Simulation summary

an additional O atom in a-Ti38B25N37 (in one cell, at the highest saddle of the easiest endless path, with nearby atoms B 1.39, Ti 1.92, Ti 1.99 Å away) was studied in r²SCAN (remark: a learned potential made the glass; no mode is imaginary here, as the unstable one also moves the host), where its O vibrational frequency (frozen host, lowest of three modes) equals 329 cm^-1, its partial-Hessian vibrational frequency (only the O atom displaced, middle of three modes) equals 494 cm^-1 and its frequency of the highest of three localized O vibrations with the host held fixed equals 815 cm^-1.

Within rev-vdW-DF2, N-terminated ε-TaN(10-11) with subsurface interstitial O (least strongly bound atom of the O adlayer (9.5 nm⁻², 8 per cell), lowest-energy site at a depth of 2.15 to 4.3 Å, other adatoms remaining on the surface) (remark: the layer reconstructs the surface, and other reconstructions may be lower; a whole plane shifted sideways, so it may depend on the slab's size; metastable, as a structure with a displaced host atom lies lower) is found to have an O vibrational frequency (lowest of three modes, frozen lattice) of 586 cm^-1, an intermediate frequency among the three frozen-host vibrational modes of the oxygen atom of 659 cm^-1 and a frequency ν of the stiffest of the three localized O modes with the host held fixed of 686 cm^-1.

Within rev-vdW-DF2, the transition-state structure for O diffusing into TaSi2(10-12) (Si termination) (9.8 O nm⁻² adsorbed layer with 10 atoms per cell, most weakly bound atom, between its lowest-energy site at depth 0 to 2.15 Å and that at depth 2.15 to 4.3 Å, other atoms of the layer left on the surface) (remark: the saddle leads to a state with a displaced host atom) is found to have a wavenumber ν̃ of the lower of two localised O modes across the path in a static lattice of 363 cm^-1 and a ν⊥(O) (higher of two modes perpendicular to the path, fixed host) of 604 cm^-1.

Within rev-vdW-DF2, atomic oxygen incorporated interstitially just below the Si-terminated (011) facet of PtSi (axes b < a < c, weakest-bound atom of a 5.1 O atoms/nm² adlayer (4 per cell), rest left on the surface, most stable site 2.37–4.73 Å below the surface) (remark: the layer reconstructs the surface, and other reconstructions may be lower; a host atom moved far off its site) is found to have an O vibrational frequency (lowest of three modes, frozen lattice) of 319 cm^-1, an intermediate frequency among the three frozen-host vibrational modes of the oxygen atom of 383 cm^-1 and a frequency ν of the stiffest of the three localized O modes with the host held fixed of 572 cm^-1.

subsurface interstitial O under the Si-terminated IrSi(011) surface (axes b < a < c, the most weakly bound atom of an adsorbed layer of 10.2 O atoms/nm² (8 per cell), with the others left on the surface, most stable site 2.15 to 4.3 Å deep) was studied in rev-vdW-DF2 (remark: the layer reconstructs the surface, and other reconstructions may be lower), where its O vibrational frequency (lowest of three modes, frozen lattice) equals 265 cm^-1, its intermediate frequency among the three frozen-host vibrational modes of the oxygen atom equals 674 cm^-1 and its frequency ν of the stiffest of the three localized O modes with the host held fixed equals 753 cm^-1.

Within r²SCAN, an extra O atom in amorphous Ti47N33O20 (in one cell, at the most stable site, with nearby atoms Ti 1.94, Ti 1.99, Ti 2.12 Å away) (remark: a most stable site has a host atom moved to another place, and a lower one may have been missed; a learned potential made the glass) is found to have an O vibrational frequency (frozen host, lowest of three modes) of 295 cm^-1, a partial-Hessian vibrational frequency (only the O atom displaced, middle of three modes) of 394 cm^-1 and a frequency of the highest of three localized O vibrations with the host held fixed of 524 cm^-1.

Within rev-vdW-DF2, atomic oxygen incorporated interstitially just below the Sc-terminated (010) facet of ScSi (axes c < a < b, the most weakly bound atom of an adsorbed layer of 5.2 O atoms/nm² (3 per cell), with the others left on the surface, most stable site up to 2.15 Å deep) is found to have an O vibrational frequency (lowest of three modes, frozen lattice) of 356 cm^-1, an intermediate frequency among the three frozen-host vibrational modes of the oxygen atom of 570 cm^-1 and a frequency ν of the stiffest of the three localized O modes with the host held fixed of 631 cm^-1.

atomic O on the Si-terminated C49-TiSi2(021) surface (axes a < c < b, 1.2 O atoms/nm², most stable site) was studied in rev-vdW-DF2 (remark: the real surface would probably be partly covered by its own adatoms), where its O vibrational frequency (lowest of three modes, frozen lattice) equals 302 cm^-1, its intermediate frequency among the three frozen-host vibrational modes of the oxygen atom equals 339 cm^-1 and its frequency ν of the stiffest of the three localized O modes with the host held fixed equals 587 cm^-1.

O at a subsurface interstitial site of the Si/Ti-terminated Ti5Si3(0001) surface (2.1 O/nm², most stable site at a depth of 2.15–4.3 Å) was studied in rev-vdW-DF2, where its O vibrational frequency (lowest of three modes, frozen lattice) equals 386 cm^-1, its intermediate frequency among the three frozen-host vibrational modes of the oxygen atom equals 399 cm^-1 and its frequency ν of the stiffest of the three localized O modes with the host held fixed equals 400 cm^-1.

atomic O on the Si-terminated MnP-type RhSi(011) surface (axes b < a < c, the most weakly bound atom of an adsorbed layer of 5.1 O atoms/nm² (4 per cell), with the others left on the surface, most stable site) was studied in rev-vdW-DF2 (remark: metastable, as a structure with a displaced host atom lies lower), where its O vibrational frequency (lowest of three modes, frozen lattice) equals 342 cm^-1, its intermediate frequency among the three frozen-host vibrational modes of the oxygen atom equals 392 cm^-1 and its frequency ν of the stiffest of the three localized O modes with the host held fixed equals 653 cm^-1.